First-principles data

1. amorphous Ga-Zn oxide (Ga:Zn = 2:1), H atom (neighbours Ga at 1.67 Å (which has 3 O), Ga at 1.73 Å (3 O); nearest O at 2.53 and 2.65 Å; H at 2.05 Å) at an O vacancy holding two H (charge 0; as two H on metals; the missing O was bonded to 3 Ga; nearest metals Ga at 1.8 Å, Ga at 2.1 Å, Ga at 2.2 Å, Zn at 3.4 Å and Ga at 3.5 Å): HSE06 on r2SCAN geometries (remark: such values missed their lab check, which had only other elements; a learned potential made the glass) quadrupolar coupling C_Q(²H) 0.099 MHz, asymmetry η_Q of the quadrupole coupling tensor 0.04
2. amorphous indium gallium zinc oxide with an atomic ratio of In:Ga:Zn = 1:2:1, H atom (neighbours Zn at 1.54 Å (which has 3 O), Ga at 1.74 Å (4 O); nearest O at 2.28 and 2.45 Å) at an O vacancy with one H 3.9 Å away (charge -1; as H on metal; the missing O was bonded to 2 Ga and 1 Zn; the metals nearest to the vacant site are Ga at 1.3 Å, Ga at 2.1 Å, In at 2.1 Å, Ga at 3.3 Å and Ga at 3.4 Å): HSE06 on r2SCAN geometries (remark: such values missed their lab check, which had only other elements; a learned potential made the glass; metals trap two of the electrons, and in HSE06 such forms are almost never as stable as charge +1) quadrupolar coupling C_Q(²H) 0.089 MHz, asymmetry η_Q of the quadrupole coupling tensor 0.35
3. amorphous oxide of Ga and Zn in the atomic ratio 1:2, H atom (of a hydroxyl; nearest O at 0.973 and 2.33 Å; its O has Zn at 1.97 Å (which has 4 O), Zn at 2.07 Å (4 O), Zn at 2.08 Å (4 O)) at interstitial H (charge +1; as a hydroxyl; nearest metals Zn at 2.5 Å, Zn at 2.5 Å, Zn at 2.5 Å, Zn at 2.8 Å and Zn at 2.8 Å): LAK on r2SCAN geometries (remark: such values missed their lab check, which had only other elements; a learned potential made the glass) quadrupolar coupling C_Q(²H) 0.281 MHz, asymmetry η_Q of the quadrupole coupling tensor 0.01
4. amorphous In-Ga oxide (In:Ga = 1:5), H atom (of a hydroxyl; nearest O at 0.987 and 1.68 Å; its O has Ga at 1.84 Å (which has 4 O), In at 2.10 Å (6 O)) at interstitial H (charge -1; as a hydroxyl; nearest metals Ga at 2.2 Å, In at 2.6 Å, Ga at 2.8 Å, Ga at 2.8 Å and Ga at 3.1 Å): HSE06 on r2SCAN geometries (remark: such values missed their lab check, which had only other elements; a learned potential made the glass; metals trap two of the electrons, and in HSE06 such forms are almost never as stable as charge +1; includes a lasting rearrangement of the glass) quadrupolar coupling C_Q(²H) 0.221 MHz, asymmetry η_Q of the quadrupole coupling tensor 0.09
5. amorphous In-Zn oxide (In:Zn = 5:1), H atom (neighbours In at 1.83 Å (which has 5 O), In at 2.27 Å (5 O), In at 2.40 Å (5 O); nearest O at 2.70 and 2.81 Å) at interstitial H (charge -1; as H on metal; nearest metals In at 1.8 Å, In at 2.3 Å, In at 2.4 Å, In at 3.6 Å and In at 3.7 Å): HSE06 on r2SCAN geometries (remark: such values missed their lab check, which had only other elements; a learned potential made the glass; usually not the lowest form at this charge; includes a lasting rearrangement of the glass) quadrupolar coupling C_Q(²H) 0.047 MHz, asymmetry η_Q of the quadrupole coupling tensor 0.46
6. amorphous indium gallium zinc oxide with an atomic ratio of In:Ga:Zn = 3:2:1, H atom (of a hydroxyl; nearest O at 0.987 and 1.75 Å; its O has Ga at 1.93 Å (which has 5 O), In at 2.23 Å (6 O)) at interstitial H (charge +1; as a hydroxyl; nearest metals Ga at 2.4 Å, In at 2.6 Å, Ga at 2.7 Å, Ga at 3.1 Å and Ga at 3.2 Å): HSE06 on r2SCAN geometries (remark: such values missed their lab check, which had only other elements; a learned potential made the glass; includes a lasting rearrangement of the glass) quadrupolar coupling C_Q(²H) 0.226 MHz, asymmetry η_Q of the quadrupole coupling tensor 0.10
7. amorphous oxide of In and Ga in the atomic ratio 2:1, H atom (neighbours Ga at 1.53 Å (which has 3 O), In at 2.42 Å (5 O); nearest O at 2.45 and 2.56 Å; H at 2.17 Å) at an O vacancy holding two H (charge 0; as two H on metals; the missing O was bonded to 2 In and 2 Ga; nearest metals In at 1.9 Å, Ga at 2.1 Å, In at 2.1 Å, Ga at 2.9 Å and Ga at 3.4 Å): r2SCAN meta-GGA (remark: such values missed their lab check, which had only other elements; a learned potential made the glass; includes a lasting rearrangement of the glass) quadrupolar coupling C_Q(²H) 0.084 MHz, asymmetry η_Q of the quadrupole coupling tensor 0.08
8. amorphous oxide of In and Ga in the atomic ratio 1:1, H atom (neighbours In at 1.80 Å (which has 5 O), In at 2.12 Å (5 O); nearest O at 2.60 and 2.60 Å) at interstitial H (charge -1; as H on metal; nearest metals In at 1.8 Å, In at 2.1 Å, In at 3.1 Å, Ga at 3.3 Å and Ga at 3.3 Å): LAK on r2SCAN geometries (remark: such values missed their lab check, which had only other elements; a learned potential made the glass; usually not the lowest form at this charge; includes a lasting rearrangement of the glass) quadrupolar coupling C_Q(²H) 0.069 MHz, asymmetry η_Q of the quadrupole coupling tensor 0.10
9. amorphous oxide of In and Ga in the atomic ratio 1:2, H atom (of a hydroxyl; nearest O at 0.973 and 2.23 Å; its O has Ga at 1.86 Å (which has 5 O), In at 2.28 Å (5 O)) at interstitial H (charge +1; as a hydroxyl; nearest metals Ga at 2.5 Å, In at 2.9 Å, In at 2.9 Å, Ga at 3.0 Å and Ga at 3.2 Å): r2SCAN meta-GGA (remark: such values missed their lab check, which had only other elements; a learned potential made the glass; the structure isn't a minimum in HSE06) quadrupolar coupling C_Q(²H) 0.272 MHz, asymmetry η_Q of the quadrupole coupling tensor 0.06
10. amorphous oxide of Ga and Zn in the atomic ratio 1:1, H atom (neighbours Ga at 1.61 Å (which has 3 O), Zn at 1.67 Å (3 O); nearest O at 2.42 and 2.56 Å) at an O vacancy holding one H (charge +1; as H on metal; the missing O was bonded to 2 Ga and 1 Zn; nearest metals Ga at 1.5 Å, Ga at 2.1 Å, Zn at 2.3 Å, Ga at 3.3 Å and Ga at 3.4 Å): HSE06 on r2SCAN geometries (remark: such values missed their lab check, which had only other elements; a learned potential made the glass) quadrupolar coupling C_Q(²H) 0.079 MHz, asymmetry η_Q of the quadrupole coupling tensor 0.45
11. amorphous oxide of In and Zn in the atomic ratio 1:3, H atom (neighbours In at 1.75 Å (which has 4 O), Zn at 1.89 Å (4 O); nearest O at 2.25 and 2.69 Å) at an O vacancy holding two H (charge +2; as one H on metal and a hydroxyl; the missing O was bonded to 3 In and 1 Zn; nearest metals Zn at 1.7 Å, In at 2.0 Å, In at 2.6 Å, In at 3.0 Å and In at 3.6 Å): HSE06 on r2SCAN geometries (remark: such values missed their lab check, which had only other elements; a learned potential made the glass) quadrupolar coupling C_Q(²H) 0.069 MHz, asymmetry η_Q of the quadrupole coupling tensor 0.12
12. amorphous indium gallium zinc oxide with an atomic ratio of In:Ga:Zn = 5:1:6, H atom (neighbours In at 1.87 Å (which has 5 O), In at 2.08 Å (6 O); nearest O at 2.58 and 2.59 Å) at interstitial H (charge -1; as H on metal; nearest metals In at 1.9 Å, In at 2.1 Å, Zn at 2.7 Å, Zn at 2.9 Å and In at 3.1 Å): HSE06 on r2SCAN geometries (remark: such values missed their lab check, which had only other elements; a learned potential made the glass; usually not the lowest form at this charge) quadrupolar coupling C_Q(²H) 0.054 MHz, asymmetry η_Q of the quadrupole coupling tensor 0.09
13. amorphous indium gallium zinc oxide with an atomic ratio of In:Ga:Zn = 1:3:6, H atom (neighbours Ga at 1.62 Å (which has 3 O), Zn at 1.77 Å (3 O); nearest O at 2.66 and 2.70 Å) at an O vacancy holding one H (charge +1; as H on metal; the missing O was bonded to 1 Ga and 3 Zn; nearest metals Ga at 1.7 Å, Zn at 2.0 Å, Zn at 2.1 Å, Zn at 2.6 Å and Zn at 3.4 Å): HSE06 on r2SCAN geometries (remark: such values missed their lab check, which had only other elements; a learned potential made the glass) quadrupolar coupling C_Q(²H) 0.073 MHz, asymmetry η_Q of the quadrupole coupling tensor 0.33
14. amorphous oxide of Ga and Zn in the atomic ratio 5:1, H atom (neighbours Ga at 1.71 Å (which has 4 O), Zn at 1.74 Å (4 O); nearest O at 2.56 and 2.57 Å) at interstitial H (charge -1; as H on metal; nearest metals Ga at 1.7 Å, Zn at 1.7 Å, Ga at 3.0 Å, Ga at 3.1 Å and Ga at 3.2 Å): HSE06 on r2SCAN geometries (remark: such values missed their lab check, which had only other elements; a learned potential made the glass; usually not the lowest form at this charge; includes a lasting rearrangement of the glass) quadrupolar coupling C_Q(²H) 0.072 MHz, asymmetry η_Q of the quadrupole coupling tensor 0.15
15. amorphous indium gallium zinc oxide with an atomic ratio of In:Ga:Zn = 2:1:1, H atom (neighbours In at 1.73 Å (which has 4 O); nearest O at 2.43 and 2.69 Å) at an O vacancy holding two H (charge 0; as two H on metals; the missing O was bonded to 3 In; nearest metals In at 1.9 Å, In at 2.1 Å, In at 2.3 Å, In at 3.1 Å and Ga at 3.4 Å): LAK on r2SCAN geometries (remark: such values missed their lab check, which had only other elements; a learned potential made the glass) quadrupolar coupling C_Q(²H) 0.060 MHz, asymmetry η_Q of the quadrupole coupling tensor 0.05
16. amorphous indium gallium zinc oxide with an atomic ratio of In:Ga:Zn = 4:1:1, H atom (neighbours Zn at 1.75 Å (which has 3 O), In at 1.84 Å (5 O); nearest O at 2.51 and 2.82 Å) at interstitial H (charge -1; as H on metal; nearest metals Zn at 1.8 Å, In at 1.8 Å, Zn at 3.2 Å, Ga at 3.4 Å and Ga at 3.7 Å): r2SCAN meta-GGA (remark: such values missed their lab check, which had only other elements; a learned potential made the glass; usually not the lowest form at this charge; includes a lasting rearrangement of the glass) quadrupolar coupling C_Q(²H) 0.065 MHz, asymmetry η_Q of the quadrupole coupling tensor 0.20
17. amorphous In2O3, H atom (neighbours In at 1.99 Å (which has 4 O), In at 2.02 Å (5 O), In at 2.17 Å (5 O); nearest O at 2.43 and 2.66 Å; H at 2.12 Å) at an O vacancy holding two H (charge 0; as two H on metals; the missing O was bonded to 4 In; nearest metals In at 2.0 Å, In at 2.2 Å, In at 2.3 Å, In at 2.4 Å and In at 3.3 Å): LAK on r2SCAN geometries (remark: such values missed their lab check, which had only other elements; a learned potential made the glass) quadrupolar coupling C_Q(²H) -0.021 MHz, asymmetry η_Q of the quadrupole coupling tensor 0.86
18. amorphous indium gallium zinc oxide with an atomic ratio of In:Ga:Zn = 2:1:2, H atom (neighbours Zn at 1.62 Å (which has 3 O), In at 2.04 Å (5 O), In at 2.29 Å (3 O); nearest O at 2.62 and 2.84 Å) at an O vacancy holding one H (charge -1; as H on metal; the missing O was bonded to 3 In and 1 Zn; nearest metals In at 1.8 Å, In at 2.2 Å, Zn at 2.2 Å, In at 2.3 Å and Zn at 3.7 Å): LAK on r2SCAN geometries (remark: such values missed their lab check, which had only other elements; a learned potential made the glass; it may ionize in a larger cell; metals trap two of the electrons, and in HSE06 such forms are almost never as stable as charge +1) quadrupolar coupling C_Q(²H) 0.049 MHz, asymmetry η_Q of the quadrupole coupling tensor 0.76
19. amorphous Ga2O3, H atom (neighbours Ga at 1.60 Å (which has 3 O), Ga at 2.05 Å (5 O); nearest O at 2.58 and 2.64 Å) at interstitial H (charge -1; as H on metal; nearest metals Ga at 1.6 Å, Ga at 2.0 Å, Ga at 3.1 Å, Ga at 3.6 Å and Ga at 3.6 Å): LAK on r2SCAN geometries (remark: such values missed their lab check, which had only other elements; a learned potential made the glass; usually not the lowest form at this charge) quadrupolar coupling C_Q(²H) 0.059 MHz, asymmetry η_Q of the quadrupole coupling tensor 0.43
20. amorphous oxide of Ga and Zn in the atomic ratio 1:5, H atom (of a hydroxyl; nearest O at 0.971 and 2.17 Å; its O has Ga at 1.87 Å (which has 4 O), Zn at 2.16 Å (5 O)) at interstitial H (charge -1; as a hydroxyl; nearest metals Ga at 2.3 Å, Zn at 2.6 Å, Zn at 2.7 Å, Ga at 2.7 Å and Ga at 3.4 Å): r2SCAN meta-GGA (remark: such values missed their lab check, which had only other elements; a learned potential made the glass; metals trap two of the electrons, and in HSE06 such forms are almost never as stable as charge +1) quadrupolar coupling C_Q(²H) 0.283 MHz, asymmetry η_Q of the quadrupole coupling tensor 0.05
21. amorphous indium gallium zinc oxide with an atomic ratio of In:Ga:Zn = 2:3:1, H atom (neighbours Ga at 1.56 Å (which has 3 O); nearest O at 2.25 and 2.35 Å) at interstitial H (charge -1; as H on metal; nearest metals Ga at 1.6 Å, Ga at 2.3 Å, Ga at 2.5 Å, Ga at 2.7 Å and Ga at 3.0 Å): r2SCAN meta-GGA (remark: such values missed their lab check, which had only other elements; a learned potential made the glass; usually not the lowest form at this charge) quadrupolar coupling C_Q(²H) 0.076 MHz, asymmetry η_Q of the quadrupole coupling tensor 0.17
22. amorphous indium gallium zinc oxide with an atomic ratio of In:Ga:Zn = 10:1:1, H atom (of a hydroxyl; nearest O at 0.996 and 1.77 Å; its O has Ga at 1.86 Å (which has 5 O), In at 2.24 Å (6 O)) at interstitial H (charge +1; as a hydroxyl; nearest metals Ga at 2.4 Å, In at 2.6 Å, In at 2.8 Å, In at 2.9 Å and Zn at 3.2 Å): r2SCAN meta-GGA (remark: such values missed their lab check, which had only other elements; a learned potential made the glass; includes a lasting rearrangement of the glass) quadrupolar coupling C_Q(²H) 0.202 MHz, asymmetry η_Q of the quadrupole coupling tensor 0.07
23. amorphous InGaZnO4 cooled from the melt at 3 K/ps, H atom (neighbours Ga at 1.56 Å (which has 3 O); nearest O at 2.66 and 2.68 Å) at an O vacancy holding one H (charge -1; as H on metal; the missing O was bonded to 3 Ga; nearest metals Ga at 1.7 Å, Ga at 2.0 Å, Ga at 2.2 Å, Ga at 3.0 Å and Zn at 3.3 Å): HSE06 on r2SCAN geometries (remark: such values missed their lab check, which had only other elements; a learned potential made the glass; metals trap two of the electrons, and in HSE06 such forms are almost never as stable as charge +1) quadrupolar coupling C_Q(²H) 0.085 MHz, asymmetry η_Q of the quadrupole coupling tensor 0.04
24. amorphous oxide of In and Zn in the atomic ratio 1:2, H atom (neighbours Zn at 1.63 Å (which has 3 O), Zn at 1.72 Å (3 O); nearest O at 2.74 and 2.86 Å) at an O vacancy holding one H (charge +1; as H on metal; the missing O was bonded to 1 In and 3 Zn; nearest metals Zn at 1.9 Å, Zn at 1.9 Å, In at 2.4 Å, Zn at 2.8 Å and In at 3.0 Å): HSE06 on r2SCAN geometries (remark: such values missed their lab check, which had only other elements; a learned potential made the glass; includes a lasting rearrangement of the glass; the sign means little, as η is near 1) quadrupolar coupling C_Q(²H) -0.049 MHz, asymmetry η_Q of the quadrupole coupling tensor 0.91